Y4SbTe4 (I4/m) was studied in r²SCAN, where its mass density equals 5.60 g/cc, its energy relative to competing phases equals 77 meV per atom, its E<sub>coh</sub> equals 4.67 eV atom⁻¹ and its electronic density of states at the Fermi level N(E<sub>F</sub>) equals 0.29 per eV per atom.
Within r²SCAN, the HfRuTe (110) surface (F-43m, no. 216) is found to have a r2SCAN molecular adsorption energy of CH<sub>4</sub> of -0.25 eV.
Within r²SCAN+rVV10, the (112) surface of AcNbO4 (I41/a) is found to have a surface energy γ of 1.14 J/m^2.
Pb<sub>8</sub>Ti<sub>15</sub>MoO<sub>40</sub> (Cm, no. 8) was studied in r²SCANh, where its net magnetization equals 0.00 Bohr magnetons per atom.
Within r²SCAN+rVV10, Cd<sub>2</sub>AlSbCl<sub>4</sub> (I4<sub>1</sub>/a, no. 88) is found to have a net magnetization of 0.00 Bohr magnetons per atom.
Within HSE06, PbMg7PdSn15O40 (Pm) is found to have a net magnetization of 0.00 Bohr magnetons per atom.
Within r²SCAN, CaBeO<sub>2</sub> (I-42d, no. 122) is found to have a B<sub>0</sub> of 137 GPa.
Cd<sub>3</sub>Zn<sub>6</sub>Al<sub>2</sub>S<sub>11</sub> (P31m, no. 157) was studied in r²SCAN+rVV10, where its net magnetization equals 0.00 Bohr magnetons per atom.
Nb<sub>2</sub>MoIn (I4/mmm, no. 139) was studied in r²SCAN, where its ΔH<sub>f</sub> equals -0.04 eV atom⁻¹.
Within r²SCAN, Ti<sub>4</sub>CuAl<sub>11</sub> (I4/mmm, no. 139) is found to have a ΔH<sub>f</sub> of -0.44 eV atom⁻¹.
Within PBEsol, LaWSbO<sub>6</sub> (P2<sub>1</sub>2<sub>1</sub>2<sub>1</sub>, no. 19) is found to have a net magnetization of 0.00 Bohr magnetons per atom.
Hf<sub>4</sub>Zr<sub>2</sub>Sn<sub>3</sub>N<sub>4</sub> (Pmm2, no. 25) was studied in r²SCAN, where its ΔH<sub>f</sub> equals -1.25 eV atom⁻¹.
Within r²SCAN, the (100) surface of MgNi26Pd2In8Ga3N8 (Pm) (no spin) is found to have a surface energy γ of 1.26 J/m^2.
Within r²SCAN, a neutral In vacancy in In2Cr2Ti7N8 (P-3m1) (In-rich) is found to have an E<sub>form</sub> of 0.25 eV.
Zn<sub>3</sub>Al<sub>2</sub>Ge<sub>3</sub>As<sub>8</sub> (I-43m, no. 217) was studied in r²SCAN+rVV10, with faces that a learned potential relaxed and DFT didn't, where its nanoparticle formation energy ΔE<sub>f</sub> at a size of 5 nm, using slab models relaxed only with a machine-learned interatomic potential equals -0.113 eV atom⁻¹.
Cu<sub>3</sub>VO<sub>4</sub> (P-43n, no. 218) was studied in r²SCAN, where its mass density equals 5.88 g/cc, its energy relative to competing phases equals 105 meV per atom and its E<sub>coh</sub> equals 4.75 eV atom⁻¹.
Ta4Nb4NiBeSi2 (P4) was studied in r²SCAN, where its net magnetization equals 0.00 Bohr magnetons per atom.
Rh<sub>3</sub>InBi<sub>2</sub> (P6/mmm, no. 191) was studied in r²SCAN+rVV10, where its B<sub>0</sub> equals 133 GPa.
Ti<sub>4</sub>W<sub>8</sub>Au<sub>3</sub> (I4mm, no. 107) was studied in r²SCAN, where its ΔH<sub>f</sub> equals -0.18 eV atom⁻¹.
Within r²SCAN, Zr<sub>2</sub>Pt<sub>7</sub>Au (C2/m, no. 12) is found to have a mass density of 17.77 g/cc, an energy relative to competing phases of 17 meV per atom, an E<sub>coh</sub> of 6.32 eV atom⁻¹ and an electronic density of states at the Fermi level N(E<sub>F</sub>) of 0.34 per eV per atom.
Li<sub>3</sub>Ba<sub>5</sub>Ag<sub>2</sub>Te<sub>5</sub>F<sub>5</sub> (P-4, no. 81) was studied in HSE06, where its theoretical energy gap including spin-orbit interaction equals 2.80 eV, its mass density equals 5.51 g/cc and its energy relative to competing phases equals 27 meV per atom.
Hf<sub>4</sub>Ti<sub>10</sub>N<sub>15</sub> (P4/n, no. 85) was studied in r²SCAN, where its B<sub>0</sub> equals 255 GPa.
LaInSe2 (R-3m) was studied in r²SCAN, where its net magnetization equals 0.00 Bohr magnetons per atom.
Within r²SCAN, Cs<sub>3</sub>Cu<sub>6</sub>Ti<sub>2</sub>ReTe<sub>4</sub>Se<sub>8</sub> (P1, no. 1) is found to have a theoretical VBM–CBM gap of 0.12 eV.